Calculated properties

Hf2ZrSnSe8 (No. 156), bromine replacing selenium (site 3 of 8), 1 in 24 by r2SCAN+D3(BJ) -> lattice constant a 3.775 Å, lattice constant c 24.86 Å, mean distance from the doped site to its 3 nearest neighbours 2.835 Å, change in volume per atom -0.096 %
BaScTe3 (No. 12) by DFT-PBEsol -> volume 35.2 Å³/atom
Hf2PSe2 (No. 166), isolated sheet, 2 layers by HSE06+D3(BJ) -> calculated band gap 0.00 eV
W2Mo2S3Te5 (No. 156), antimony replacing sulfur (site 3 of 3), 1 in 12 by vdW-DF2 (remark: doubtful: the moment doesn't fit the electron count, so bands are partly filled on this k-mesh) -> net spin moment of the cell 0.705 μB, largest spin moment on one atom 0.088 μB
Rh3In2S2 shandite by DFT-HSE06 -> calculated band gap 0.00 eV
α-Ga2O3(11-20) surface, 7.5 Å film by DFT-HSE06 -> surface energy 1.50 J/m2
Nb2ZrCr (No. 65) by MACE-MPA-0 (machine-learned potential) -> elastic constant C11 257.8 GPa, elastic constant C12 108.8 GPa, elastic constant C13 137.2 GPa, elastic constant C33 218.6 GPa, elastic constant C44 -6.58 GPa
Pt2S3Se (No. 8), isolated sheet, 2 layers by r2SCAN+D3(BJ) (remark: doubtful) -> electron affinity 5.14 eV